Calculations on ilmenite-type TiSnO$_3$ (No. 148) with r2SCAN meta-GGA yield an electron mass in the lightest direction of 1.83 mₑ, an electron mass in the heaviest direction of 1.86 mₑ, a density-of-states mass of the electrons of 6.95 mₑ, an electrons' distance to the next band at their edge of 0.34 eV, an electrons' least distance to the next band, among the states near their edge of 0.05 eV and a distance from the electrons' edge to the other spin's of 0.00 eV.